First-principles data

Q: What does mTASK give for CaN2Pb in I-42d?
A: The CBM effective mass is 0.45 m_0.

Task: estimate the PBEsol result for MoO8SiY2 in I-4.
Answer: calculated lowest direct bandgap 2.530 eV